DFT results

CrRh (Pm-3m) was studied in SCAN, where its density of states within about 0.2 eV of the Fermi level equals 0.965 states/eV per atom, its mean Fermi velocity equals 3.981 10⁵ m/s, its spin polarisation near the Fermi level equals 75.17 % and its largest spin moment on one atom equals 2.755 μB.